DFT results

[r2SCAN+U] LiYVO4 (P-421m): formation enthalpy = -3.01 eV/atom
[r²SCAN] K₃NaCu₂As₂ (Pmm2): magnetization M = 0.00 μB per atom
[PBE] Sc2Hf5O13 (P1): atomic volume = 11.6 Å³/atom
[HSE06] LiCo(CN2)2 (Pnnm): calculated energy band gap = 2.57 eV